Within r2SCAN meta-GGA, Pt8Pd [I4/mmm] is found to have a relative area of the {001} form in the equilibrium morphology of 0.7 %.